DFT results

With r2SCAN with HSE06 band edges, we obtain for Zr on Mg's site in MgZn7Se8 (space group F-43m) (an ordered alloy) (remark: such peaks were too low in GaN) a peak emission energy E_em for hole capture at charge +1 (if radiative) of 1.23 eV.
Calculations on a Sb_Ga center in GaP with r2SCAN with HSE06 band edges (remark: such peaks were too low in GaN) yield a PL band maximum ħω_max for radiative capture of a CBM electron in charge state +2 of 1.03 eV.